First-principles data

Formula, Space group, Case, Method, Remark, Result
tetragonal P4mm BaTiO3(001) slab between two Co-terminated CoAl(001) contacts held at the same potential, -, "16 cation planes thick, ending in TiO2 below and BaO above, CsCl-type CoAl strained to fit the film, abrupt single-domain model, polarized away from the top interface", r²SCAN+rVV10, "not checked against measurements; sensitive to spin; carriers spilled into the film in r2SCAN+rVV10, so barriers and fields reflect a pinned band edge, not the interface", electric displacement field in the film's middle 26.8 μC/cm²
β-Ga2O3, C2/m, "C-H pair (C(O)–H(i)), charge 0, spin 1/2, on the O site with 3 Ga at a mean 1.91 Å, about Cs symmetry, nucleus: Ga with 4 O at 1.83 to 1.87 Å, 3.51 Å from the atom with the most spin, mean of 2 alike", DD-PBE0 on HSE06 geometries, "this charge is never the stable one; the sign means little, as η is near 1", quadrupole coupling eQVzz/h of ⁶⁹Ga 13.6 MHz
Nb5Pt3O (niobium platinum oxide), P63/mcm, at the r2SCAN equilibrium geometry, r²SCAN + Boltzmann transport with a constant mean free path, this method missed its lab check; the mean Hall coefficient's sign depends on the scattering that is assumed; may not be converged; so anisotropic that a polycrystal's value can lie far from the mean, ordinary weak-field Hall coefficient at 295 K (negative if electron-like) (field along a) 4.07 ×10⁻¹⁰ m³/C; ordinary weak-field Hall coefficient at 295 K (negative if electron-like) (field along c) 8.83 ×10⁻¹⁰ m³/C; ordinary weak-field Hall coefficient at 295 K (negative if electron-like) (averaged over directions) 5.66 ×10⁻¹⁰ m³/C
aqueous cleavage of the Si-Si bond of Si(OH)3-SiH2BH3⁻ (a cluster model of boron-doped silicon) by HF, -, "associative attack at 1 molar etchant, with 3 more water molecules included explicitly", LC-ωPBE-D3(BJ)/SMD//B3LYP-D4, this method missed its lab check, "Gibbs energy barrier at 25 °C (largest rise from the reactants or any minimum reached first) 189.6 kJ/mol; log10 of the Eyring rate per bond in s⁻¹ (25 °C, 1 mol/L of etchant) -20.4"
ThSi2-type BaGe2, I41/amd, r2SCAN structure, HSE06, -, ballistic conductance per area (across the (001) plane) 0.168 ×10¹⁵ S/m²; ballistic conductance per area (across the (100) plane) 0.235 ×10¹⁵ S/m²; ballistic conductance per area (across the (110) plane) 0.247 ×10¹⁵ S/m²; ballistic conductance per area (across the (101) plane) 0.233 ×10¹⁵ S/m²; ballistic conductance per area (across the (111) plane) 0.247 ×10¹⁵ S/m²
the reaction W(CH3C(CH2)(CH3)N)((CH3)3CN)(N(CH3)2)2* → W((CH3)3CN)(N(CH3)2)2* + CH3C(CH2)(CH3)N* on Si-terminated tetragonal WSi2(112), -, -, harmonic transition-state theory on optB88-vdW//rev-vdW-DF2, the same calculation in rev-vdW-DF2 missed its lab check on barriers, "log10 of the forward rate constant in s⁻¹ (200 °C) -3.9; log10 of the forward rate constant in s⁻¹ (300 °C) -1.1; log10 of the forward rate constant in s⁻¹ (400 °C) 0.8; log10 of the backward rate constant in s⁻¹ (300 °C, per site at unit coverages) -10.0"
gas-phase reaction SiMe3(NHSiMe3) + HF → SiMe3F + SiMe3(NH2), -, -, PBE0-D3(BJ), not checked against measurements; the barrier from the reactants' complex may be much higher, "activation enthalpy at 298 K (one step, from separated reactants) 40.6 kJ/mol; activation entropy at 298 K and 1 bar (one step, from separated reactants) -154 J/(mol K)"
*Al(CH3)2Br → *Al(CH3)2 + *Br over Mo(321), -, -, harmonic transition-state theory on optB88-vdW//rev-vdW-DF2, "the same calculation in rev-vdW-DF2 missed its lab check on barriers; the barrier may be too low, as DFT didn't follow the whole path", "log10 of the forward rate constant in s⁻¹ (200 °C) 11.1; log10 of the forward rate constant in s⁻¹ (300 °C) 11.3; log10 of the forward rate constant in s⁻¹ (400 °C) 11.5; log10 of the backward rate constant in s⁻¹ (300 °C, per site at unit coverages) 4.3; log10 of the reaction probability per collision from the gas (300 °C) 0.0"
amorphous Si36O75H6 cell representing SiO2 with one OH per six silicon atoms, -, "one Xe atom, bottleneck of one cell, ring atoms: 10 Si and 10 O, center to nearest atom of unperturbed glass: 1.85 Å, shortest contact: 2.86 Å for Xe–H", r²SCAN+rVV10, not checked against measurements; the glass is a bond-switching model, "barrier to permeation (highest point of the easiest path through the glass, relative to the free gas) 2.53 eV; barrier to diffusion (highest point of the easiest path through the glass, relative to the lowest site) 2.65 eV; zero-point correction to the barrier to permeation 0.01 eV"
wurtzite Al0.67Sc0.33N co-doped with Zn (8.33% of cation sites) and Hf (8.33% of cation sites), -, "zero pressure, one Al24Sc16Hf4Zn4N48 SQS, single-domain state", HSE06, not checked against measurements, "piezoelectric constant e31 -0.73 C/m²; piezoelectric constant e15 -0.20 C/m²; piezoelectric constant e31,f of a clamped film -3.38 C/m²"
Nb at the coincidence interface of Mo(110) with Ru(0001), -, "one solute atom per 1.05 nm², matched at 15:16 surface cells, rotated by 24.7°, Ru strained by 3% and 0.9%", r²SCAN, "not checked against measurements; an idealized interface, with no sites tried inside the Ru", segregation energy from a substitutional site in bulk Mo (negative if bound) (most stable site) -0.15 eV
(0001) surface of β-Si3N4 covered by 6.0 NH2 and 6.0 NH per nm², -, "reaction N-H* + GaMe3 → N-GaMe2* + CH4 (first ligand exchange), surface cell area 1.50 nm²", r²SCAN+rVV10, -, zero-point correction to the activation barrier (from the adsorbed state) -0.13 eV; zero-point correction to the transition-state energy (relative to the separated reactants) -0.04 eV; zero-point correction to the adsorption energy before reaction 0.09 eV; zero-point correction to the reaction energy (from the separated reactants to the separated products) 0.02 eV
amorphous-phase La2O3, -, "one H2O molecule, guest stationary in the most stable position of one cell, its centre 2.45 Å from the nearest atom of the empty glass, nearest guest–host pair H–O at 1.51 Å", r²SCAN+rVV10, "a learned potential made the glass; bonds of the glass change; for the intact gas, which may also react with the glass; the energy may include a settling of the glass", Bader charge of the molecule -0.09 e; longest bond length in the molecule 1.033 Å; largest displacement of an atom of the glass 1.32 Å; strain energy of the glass 0.68 eV
polar orthorhombic (Pca21) ZrO2 with Tm on 12.5% of the cation sites and compensating vacancies on 3.12% of the O sites, -, "stress-free, one quasi-random Zr28Tm4O62 cell", r²SCAN+rVV10, -, density 6.371 g/cm³; effective polar phonon frequency 261 cm-1
V_O + H near the interface of a-HfO2 on a-InGa3Zn2O8, -, 0.7 Å into the a-InGa3Zn2O8 from interface 1, r²SCAN, one site in one model; a nearby site is lower; a lower state of another sort isn't counted; a lower structure may be missing; the passivant doesn't stay bonded at the defect; its depth differs with its charge; not checked against measurements, binding energy (positive if bound) relative to a free H atom (Fermi level at the VBM of amorphous InGa3Zn2O8) 5.02 eV; binding energy (positive if bound) relative to a free H atom (Fermi level at mid-gap of amorphous InGa3Zn2O8) 4.17 eV; binding energy (positive if bound) relative to a free H atom (Fermi level at the CBM of amorphous InGa3Zn2O8) 3.32 eV
wurtzite AlN co-doped with Mg (16.7% of cation sites) and Zr (16.7% of cation sites), -, "(0001) film, -1% epitaxial strain, one Al32Mg8Zr8N48 SQS supercell, single-domain state", LDA, not checked against measurements, elastic constant C11 307 GPa; elastic constant C12 151 GPa; elastic constant C13 129 GPa; elastic constant C33 243 GPa; elastic constant C44 87 GPa
reaction Ru(dmbd)(CO)3(g) + 6 Al(CH3)3(g) → RuAl6(s) + dmbd(g) + 3 CO(g) + 18 CH3(g), -, "dmbd: 2,3-dimethylbutadiene", rev-vdW-DF2, "this method missed its lab check, putting depositions too far uphill", electronic reaction energy 32.86 eV; reaction free energy with each gas at 1 bar (200 °C) 21.63 eV; reaction free energy with each gas at 1 bar (300 °C) 19.64 eV; reaction free energy with each gas at 1 bar (400 °C) 17.68 eV
t-Hf0.5Zr0.5O2 (P42/nmc), -, "epitaxially strained to the (001) plane of the polar phase at 0% biaxial strain, in its own lowest-energy orientation, single Hf16Zr16O64 SQS", r²SCAN+rVV10, this method missed its lab check, "mean static permittivity (at fixed strain) 65.5; static permittivity normal to the film (at fixed strain, with its fourfold axis in the film's plane) 91.2; lowest principal static permittivity (at fixed strain) 17.3; middle principal static permittivity (at fixed strain) 87.5; highest principal static permittivity (at fixed strain) 91.6"
α-cristobalite SiO2(101) slab with single (Q3) silanols at a coverage of 4.9 nm⁻², -, "O atom (in C8H21HfO4; bonded to H, C and Hf; donating an H bond to O) of reacted Hf(OEt)4 (turned into C8H21HfO4 (with H from the slab, on O)), surface coverage 0.61 nm⁻²", r²SCAN+rVV10, other products may be lower, bond length O-H 0.97 Å; bond length O-C 1.45 Å; bond length O-Hf 2.27 Å; hydrogen-bond length from H to its acceptor (donated to O) 2.01 Å; height above the adsorbate-free surface's top heavy atom 1.0 Å
"otherwise clean Si(001)-2×1, with its top layer of Ge", -, "reaction CH(CH3)2* → H* + C3H6(g) (β-hydride elimination; the group's β H atom goes to a surface Ge atom that is two bonds from its site) at the two atoms of one dimer (Ge-CH(CH3)2 and Ge-H), 2.36 nm² cell", r²SCAN+rVV10, "a state with two lone dangling bonds may have a lower, spin-polarized form; its k-points omit Γ, so the gap may be too wide", "highest occupied level of the slab (after the step, with any gaseous product gone, relative to vacuum) -5.23 eV; lowest unoccupied level of the slab (after the step, with any gaseous product gone, relative to vacuum) -4.43 eV"
amorphous In-Ga-Zn-O (In:Ga:Zn = 1:3:6), -, "O atom (bonded to 1 Ga and 2 Zn; 1.76 Å from the defect) at interstitial H (charge -1; as a hydroxyl; nearest metals Zn at 2.4 Å, Zn at 2.5 Å, Zn at 2.6 Å, Ga at 2.6 Å and Zn at 3.0 Å)", HSE06 on r²SCAN geometries, "such values missed their lab check; a learned potential made the glass; metals trap two of the electrons, and in HSE06 such forms are almost never as stable as charge +1; includes a lasting rearrangement of the glass", quadrupole coupling C_Q of ¹⁷O 4.86 MHz
pseudomorphic Pd on Re(0001), -, -, PBEsol, the same calculation in r2SCAN+rVV10 missed its lab check on wetting, "energy per atom to add monolayer 1 from the unstrained bulk metal (negative if it wets) -0.62 eV; energy per atom to add monolayer 2 from the unstrained bulk metal -0.13 eV; energy per atom to add monolayer 3 from the unstrained bulk metal 0.11 eV; change in surface energy from the first monolayer, against the bulk metal -1.52 J/m²; binding energy per atom of the first monolayer against free atoms (positive if bound) 5.07 eV; energy per atom to bury the first monolayer under the substrate's top layer 1.07 eV"
TiCl4 on the bare tungsten (110) surface, -, "molecular adsorbate, areal density 0.88 nm⁻²", r²SCAN+rVV10, "at best metastable, as a reacted form is lower in r2SCAN+rVV10", shortest bond from adsorbate Ti to surface W 2.70 Å; shortest bond from adsorbate Cl to surface W 2.50 Å; largest change in Ti-Cl bond length on adsorption 0.237 Å
InGaZnO4 (indium gallium zinc oxide), P2/m, "Os atom occupying a Ga lattice site, ordered cation arrangement, net magnetization 1 μB (q = +2), 0 μB (q = +1)", r²SCAN, the spin is unsure; such values missed their lab check, "relaxation energy (charge +2, from the geometry of charge +1) 0.81 eV; Huang Rhys factor (charge +2, from the geometry of charge +1) 20; effective phonon energy (charge +2, along the +2/+1 configuration coordinate) 33 meV; relaxation energy (charge +1, from the geometry of charge +2) 0.78 eV; Huang Rhys factor (charge +1, from the geometry of charge +2) 20; effective phonon energy (charge +1, along the +2/+1 configuration coordinate) 33 meV"